Within MACE-MPA-0 (machine-learned potential), CaIrGa6 (P4/mmm) is found to have a lowest optical-branch frequency at the BZ center (negative for an imaginary mode) of 54.02 1/cm. Within GGA-PBEsol, Se<sub>4</sub>Sn<sub>3</sub> (C2/m) (external pressure of 4.5 GPa) is found to have a volume per atom of 25.0 Å³ per atom. Within BEEF-vdW, LaAu2 (Cmmm) is found to have a density of states within about 0.4 eV of the Fermi energy of 0.790 states/eV per atom. C<sub>17</sub>H<sub>10</sub>N<sub>5</sub>O<sub>8</sub>Te<sub>4</sub> (P-1) was studied in r2SCAN+D3(BJ) (remark: doubtful: the cell isn't fully relaxed), where its computed band-gap energy equals 0.92 eV.